Computed values

[DFT-r2SCAN] silicon dioxide (space group P3121), α-quartz phase, under hydrostatic tensile stress (remark: the structure may change to another form before the highest stress; past the peak, where the crystal may have given way): energy change ΔE from the unstrained state at 19% average linear strain = 1044.5 meV/atom
[DFT-HSE06] IGZO (space group P2/m), Hf_In–V_Zn pair, cation-ordered phase, lowest-total-energy configuration at each defect charge (remark: not checked against measurements): change in defect formation energy at -1.5% volumetric strain under hydrostatic deformation, charge state -1, Fermi level at the VBM = -47 meV, change in defect formation energy at +1.5% volumetric strain under hydrostatic deformation, charge state -1, Fermi level at the VBM = 24 meV, E_form(ε_biax = -2%) − E_form(ε_biax = 0), (001) plane, q = -1, EF = EV = 150 meV, E_form(ε_biax = +2%) − E_form(ε_biax = 0), (001) plane, q = -1, EF = EV = -212 meV, change in defect formation energy at -1% strain under uniaxial stress along [100], charge state -1, Fermi level at the VBM = 46 meV, change in defect formation energy at +1% strain under uniaxial stress along [100], charge state -1, Fermi level at the VBM = -50 meV
[LAK on r2SCAN geometries] InP (F-43m) at 6.25% Bi occupancy of the P site (1.2×10²¹ Bi atoms per cm³), neutral dopants in a periodic supercell, lattice constants fixed at the undoped r2SCAN+rVV10 values, without SOC (remark: not checked against measurements): ΔE on doping of the lowest split VBM level = -0.597 eV, lowest-sublevel spectral weight of the split valence band edge Ev = 17 %, change in energy with doping of the next-to-lowest level arising from valence band edge splitting = 0.237 eV, share of the valence-band-edge spectral weight in the second-lowest split level = 81 %
[rev-vdW-DF2] NH2 adsorbed on Br-precovered Mo(110) with 3.6 Br atoms per nm², slab cell with a surface area of 1.12 nm²: shortest N-Mo distance (adsorbate N, surface Mo) = 2.17 Å, N–H bond length in the adsorbate = 1.02 Å
[r2SCAN+rVV10] otherwise chlorine-terminated Si(001) 2x1 surface, reaction PH3(g) → PH2* + H* (dissociative adsorption) at the two atoms of one dimer (bare Si and bare Si), in-plane supercell area 2.36 nm²: ΔE_ZPE of the intrinsic activation barrier (adsorbed state → TS) = -0.10 eV, change in the transition-state energy on including ZPE, versus separated reactants = 0.01 eV, zero-point vibrational energy (ZPVE) correction to the adsorption energy of the reactant before it reacts = 0.11 eV, ΔE_ZPE of the product state, referenced to the separated reactants = 0.07 eV
[DLPNO-CCSD(T)/CBS//B3LYP-D4 plus ωB97M-V/SMD solvation] the aqueous reaction H2O + H10O7Si5 (SMILES O[Si]1(O)O[SiH2]O[SiH2]O[SiH2]O[SiH2]O1) → Si(OH)3(OSiH2OSiH2OSiH2OSiH2OH), undissociated molecules at 1 mol/L in pure water, no explicit solvent (remark: checked against only a few measurements): ΔrG(25 °C) = 28.8 kJ mol⁻¹
[r2SCAN+rVV10] vacuum-separated HfO2 (100) slab containing 6 cation planes and constructed from the antipolar orthorhombic structure (space group Pbca), indices based on a 10.0 × 5.2 × 5.0 Å unit cell, 2×1 in-plane supercell, no adsorbates (remark: not checked against measurements): surface stress component parallel to the 10.08 Å lattice vector (positive = tensile) = -1.46 N/m, tension-positive surface stress at right angles to the cell's 10.08 Å side = -0.05 N/m, shear surface stress along the 10.08 Å cell edge (absolute value) = 3.25 N/m
[PBE0-D3(BJ)//ωB97X-D3(BJ)] gas-phase FeCl2(CO)3 fragmenting into FeCl(CO)3 and atomic chlorine (remark: not checked against measurements; a ground state's spin is unsure): bond dissociation energy D_0 = 2.72 eV
[transition-state theory on optB88-vdW//r2SCAN+rVV10] pristine Ru(0001), MoCl5 adsorbed on a full inhibitor layer of trimethoxy(propyl)silane (bound by Si(nPr)(OMe)3 → SiC6H15O3* + ½ H2; 1.9 per nm²), less one molecule per cell,, 1.57 nm² slab cell, gas phase at 10 Pa (remark: not checked against measurements; with estimated vibrations): log₁₀ of the equilibrium fractional surface coverage of the undissociated molecule at 400 °C, reactions excluded = 0.0
[transition-state theory on HSE06-D3(BJ)//r2SCAN+rVV10] amorphous Si3N4 with surface densities of 4.3 NH2 and 4.3 NH per nm², benzaldehyde adsorbed, in-plane cell area 1.16 nm² (remark: not checked against measurements; one patch of a glass that a learned potential made; the slab has a lower form): activation energy of non-dissociative desorption at 250 °C (Arrhenius) = 0.77 eV, common logarithm of k_des in s⁻¹ for the molecularly adsorbed species leaving intact at 150 °C = 8.0, common logarithm of k_des in s⁻¹ for the molecularly adsorbed species leaving intact at 250 °C = 9.8, common logarithm of k_des in s⁻¹ for the molecularly adsorbed species leaving intact at 350 °C = 11.0, common logarithm of k_des in s⁻¹ for the molecularly adsorbed species leaving intact at 450 °C = 11.8
[HSE06 (relaxed in HSE06)] interstitial N2 molecule in amorphous In-Ga-Zn oxide (In:Ga:Zn = 1:3:2), at the edge of a void, where it stays intact as N2 at net charge 0, neither N attached to a metal, electron chemical potential at the CBM, N2 gas reservoir (remark: a learned potential made the glass; not checked against measurements; without dispersion; one site in one model): formation energy in charge state 0 = 1.42 eV
[PBE0-D3(BJ)//ωB97X-D3(BJ)] gaseous C6H5I, name: iodobenzene: first vertical ionization energy = 8.57 eV, ionization energy (adiabatic) = 8.49 eV
[HSE06//r2SCAN+rVV10] Ge(100) slab with Cl surface coverage of 6.3 atoms per square nanometre, built from the bare p(2×2) surface with buckled dimers, removal of one surface atom as GeCl4(g), 1.28 nm² slab cell (remark: not checked against measurements; an upper bound): E_rem, lowest value among the sites found, any ligands sourced from the surface = 3.91 eV
[DFT-PBEsol] polar Pca2₁ HfO2 with cation-site fractions of 3.12% Gd and 3.12% Ta, unstressed, a single quasi-random Hf30GdTaO64 supercell, uniform P reversal in which polar and spacer layers trade places (remark: the same calculation in r2SCAN+rVV10 missed its lab check; another path to the same state is lower; real films switch at far lower fields): intrinsic coercive field from the maximum slope of the switching path, forward = 15.1 MV/cm, intrinsic coercive field for backward switching, from the steepest slope of the energy path = 15.7 MV/cm
[r2SCAN+rVV10] bare bixbyite In2O3(111), reaction In* + SnCl4(g) → [1 Sn in In's place, with 1 Cl adsorbed]* + InCl3(g) at a top In atom (originally bonded to 5 O), 1.78 nm² cell (remark: not checked against measurements): energy of reaction for the conversion = -1.06 eV
[DFT-HSE06] polar Pca2₁ ZrO2 with cation-site fractions of 3.12% Gd and 3.12% Nb, fully relaxed (zero stress), one Zr30GdNbO64 SQS realization, single ferroelectric domain, Voigt axes 1 ∥ long lattice vector and 3 ∥ P counted from fluorite (remark: not checked against measurements): piezoelectric tensor element e33 = -1.50 C/m2, piezoelectric tensor element e31 = -2.29 C/m2, piezoelectric tensor element e32 = -1.88 C/m2, piezoelectric tensor element e15 = -0.36 C/m2, piezoelectric tensor element e24 = 0.68 C/m2
[DFT-r2SCAN] Ti2InC (space group P63/mmc) (remark: not checked against measurements): dimensionless electron–phonon coupling λel-ph = 0.134, transport e-ph coupling strength in the a direction, λtr,a = 0.158, c-axis transport electron–phonon coupling constant = 0.141, logarithmic average phonon frequency ω_log = 30.9 meV
[DFT-r2SCAN] amorphous indium gallium oxide with an atomic In:Ga ratio of 1:1, 12 O atoms (those within 4 Å of the defect) at interstitial H (charge -1; as H on metal; nearest metals Ga at 1.7 Å, Ga at 2.2 Å, In at 2.3 Å, In at 2.9 Å and Ga at 3.1 Å) (remark: not checked against measurements; a learned potential made the glass; usually not the lowest form at this charge; includes a lasting rearrangement of the glass; without the cell's charged background, about 0.2 eV higher per unit of positive charge): mean initial-state chemical shift in O 1s binding energy with respect to the same sites in the defect-free host = -0.16 eV
[ωB97M-V/SMD//B3LYP-D4] TS3 for Si–O cleavage by H3PO4 in the SiO2 cluster model Si(OH)F2-OSiH3 in aqueous solution, 3 further explicit waters, etchant at 1 mol/L, associative path; at this point: Si-O breaks: Si–O(leaving group) Wiberg bond index = 0.20, IAO net charge q(Si) of the central atom = 2.02 e, IAO charge q(O) of the leaving atom = -0.88 e
[r2SCAN+rVV10//rev-vdW-DF2] the reaction CH2OH* → CH2* + OH* on Ni/Si-terminated NiSi(010) (axes b < a < c) (remark: the same calculation in rev-vdW-DF2 missed its lab check): Ea from the adsorbed reactant = 0.50 eV
[HSE06-D3(BJ) on r2SCAN+rVV10 geometries] 5-layer stack of H-MoTe2 in AbA CaC AbA CaC AbA stacking, site order: bottom to top, uppercase = anion (remark: not checked against measurements): electrostatic potential of the top vacuum region relative to the bottom one = 0.0 mV, out-of-plane polarization P_2D (positive upward) = 0.000 pC/m
[LAK] LuPtP (space group P-6m2), r2SCAN-optimized geometry (remark: the lattice has imaginary phonons at 295 K in one or more functionals): ρλ along the a axis at constant λ = 18.4 ×10⁻¹⁶ Ω m², c-axis ρ₀λ figure of merit in the constant-mean-free-path approximation = 14.6 ×10⁻¹⁶ Ω m², ρλ product (constant mean free path, from the direction-averaged conductivity) = 16.9 ×10⁻¹⁶ Ω m²
[r2SCAN+rVV10] wurtzite AlN with In on 16.7% of the cation sites, with the dopants confined to every second basal plane, stress-free, Al40In8N48 cell, uniform polarization reversal through the layered hexagonal structure: cell volume per cation at the saddle point = 21.17 Å³, transition-state c/a ratio = 1.286, calculated bandgap (at the transition state) = 2.8 eV
[HSE06 on r2SCAN geometries] magnesia (space group Fm-3m), glide on (111) with slip vector 1/6[-1-12] (remark: not checked against measurements): unstable stacking energy, atoms relaxed only perpendicular to the fault plane = 1672 mJ/m², generalised stacking fault energy at complete slip, with relaxation restricted to the normal direction = 1671 mJ/m²